Computed values

Calculations on the Au-Cu compound AuCu (I4$_{1}$/amd, No. 141) with r2SCAN yield a near-Fermi-level density of states (DOS, window half-width ≈ 0.2 eV) of 0.271 states/eV per atom and a mean carrier speed at the Fermi energy of 11.80 10⁵ m/s. With PET-OMAD-S+D3(BJ) (machine-learned potential), we obtain for Sb$_{6}$STe$_{8}$ (Cm, No. 8) a V/N of 28.9 Å^3/atom. With PET-OMAD-S (machine-learned potential), we obtain for a (11$\bar{2}$0) slab of Ti-W compound TiW$_{6}$ (R$\bar{3}$, No. 148) (t$_{film}$ = 11.8 Å) a γ$_{surf}$ of 3.66 J/m2. With r²SCAN+rVV10, we obtain for Mn2Fe4Ga2C (P4/mmm) a ΔH$_{f}$ of -0.13 eV per atom. Calculations on a (110)-oriented film of BeGeN$_{2}$ (~7 Å thick, indexed on the ordered crystal's axes) with HSE06 yield a calculated lowest direct band-gap energy E$_{dir}$ of 3.085 eV. With LDA, we obtain for a (110) slab of lithium lutetium nickel germanide (LiLuNiGe) (F$\bar{4}$3m, No. 216) (t$_{film}$ = 8.7 Å) a calculated bandgap of 0.00 eV. With r2SCAN, we obtain for neutral interstitial O in Zr$_{8}$C$_{4}$O (P$\bar{4}$m2, No. 115) (26-site supercell) a largest displacement magnitude among host-lattice atoms of 0.051 angstrom. With WC, we obtain for GaAlAsSb(010) surface (Pmc2$_{1}$, No. 26) (t$_{film}$ = 7.2 Å) a valence band maximum below the vacuum level of 4.54 eV.